Simulation summary

When HCl* → Cl* + H* on Cl-precovered Mo(321) (9.0 Cl atoms/nm²) (slab area 1.11 × 10⁻¹⁴ cm² per cell) is calculated with rev-vdW-DF2 (remark: the layer rearranges into a higher form than its reference, and a lower one may exist; the saddle is mainly another motion than the bond's breaking), the TS Cl···H distance (bond cleavage) is 1.33 angstrom, the magnitude of the imaginary frequency at the transition state in the rigid-slab approximation is 311 cm-1, the net atomic Bader charges summed over the adsorbate in the transition state is -0.01 e and the ZPVE correction to the forward barrier height is -0.03 eV.
When the dissociation of adsorbed HCl into adsorbed Cl and H on Si-terminated TaSi2(10-12) is calculated with rev-vdW-DF2, the TS Cl···H distance (bond cleavage) is 1.39 angstrom, the magnitude of the imaginary frequency at the transition state in the rigid-slab approximation is 51 cm-1, the net atomic Bader charges summed over the adsorbate in the transition state is -0.18 e and the ZPVE correction to the forward barrier height is -0.03 eV.
We ran rev-vdW-DF2 on the dissociation of adsorbed HCl into adsorbed Cl and H on Ir(111) with 5.8 preadsorbed CO per nm² (slab area 1.03 × 10⁻¹⁴ cm² per cell) and found that its TS Cl···H distance (bond cleavage) is 1.38 angstrom, its magnitude of the imaginary frequency at the transition state in the rigid-slab approximation is 90 cm-1, its net atomic Bader charges summed over the adsorbate in the transition state is -0.01 e and its ZPVE correction to the forward barrier height is -0.05 eV.
We ran rev-vdW-DF2 on the reaction HCl* + O* → OH* + Cl* on Si-terminated Mo5Si3(110) and found that its TS Cl···H distance (bond cleavage) is 1.52 angstrom, its forming H-O bond distance at the TS is 1.27 angstrom, its magnitude of the imaginary frequency at the transition state in the rigid-slab approximation is 552 cm-1, its net atomic Bader charges summed over the adsorbate in the transition state is -1.39 e and its ZPVE correction to the forward barrier height is -0.03 eV.
When the reaction HCl* → Cl* + H* on Si-terminated CoSi2(111) precovered with 16.1 Si per nm² (1.12 nm² cell) is calculated with rev-vdW-DF2, the TS Cl···H distance (bond cleavage) is 1.54 angstrom, the magnitude of the imaginary frequency at the transition state in the rigid-slab approximation is 578 cm-1, the net atomic Bader charges summed over the adsorbate in the transition state is -0.28 e and the ZPVE correction to the forward barrier height is -0.08 eV.
When the reaction HCl* + O* → OH* + Cl* on Ni/Si-terminated NiSi(111) precovered with 10.4 O per nm² (slab area 1.16 × 10⁻¹⁴ cm² per cell) is calculated with rev-vdW-DF2 (remark: the layer has a lower arrangement that the search missed; the surface itself rearranges; the layer rearranges into a higher form than its reference, and a lower one may exist; the search may have missed a lower arrangement of the layer; may include a further rebuilding of the surface), the TS Cl···H distance (bond cleavage) is 1.44 angstrom, the forming H-O bond distance at the TS is 1.44 angstrom, the magnitude of the imaginary frequency at the transition state in the rigid-slab approximation is 138 cm-1 and the net atomic Bader charges summed over the adsorbate in the transition state is -1.54 e.
When HCl* → Cl* + H* on Cl-precovered Rh(111) (4.0 Cl atoms/nm²) (slab area 1.01 × 10⁻¹⁴ cm² per cell) is calculated with rev-vdW-DF2 (remark: the saddle is mainly another motion than the bond's breaking), the TS Cl···H distance (bond cleavage) is 1.34 angstrom, the magnitude of the imaginary frequency at the transition state in the rigid-slab approximation is 138 cm-1, the net atomic Bader charges summed over the adsorbate in the transition state is 0.01 e and the ZPVE correction to the forward barrier height is -0.05 eV.
When the reaction HCl* + O* → OH* + Cl* on Ru/Si-terminated CsCl-type RuSi(110) is calculated with rev-vdW-DF2, the TS Cl···H distance (bond cleavage) is 1.42 angstrom, the forming H-O bond distance at the TS is 1.39 angstrom, the magnitude of the imaginary frequency at the transition state in the rigid-slab approximation is 209 cm-1, the net atomic Bader charges summed over the adsorbate in the transition state is -1.35 e and the ZPVE correction to the forward barrier height is -0.04 eV.